First-principles data

Formula, Symmetry, Theory, Result
cubic PdK2H6, "Fm-3m, cubic", r2SCAN shifted to the HSE06 gap, n∞ 1.77; high-frequency dielectric constant ε∞ 3.12; RI at 589 nm 1.82; constringence 19; photon energy hν at the 1 per micron onset of direct absorption 4.54 eV; calculated absorption edge offset above Eg 0.14 eV
orthorhombic Zn2RhZr, "Pmmn, orthorhombic", r2SCAN, second-order elastic constant C44 80.7 GPa; second-order elastic constant C55 38.8 GPa; second-order elastic constant C66 57.7 GPa
TaVP, Pnma, r2SCAN, ε2^inter(0.5 eV) 99; ε2^inter(0.75 eV) 62; ε2^inter(1 eV) 40; ε2^inter(1.25 eV) 26; ε2^inter(1.5 eV) 24; ε2^inter(2 eV) 24
orthorhombic CuRh2Zr3, "Cmmm, orthorhombic", r2SCAN, λ_dip (reflectance) 440 nm; reflectance at the local minimum of the reflection spectrum 33 %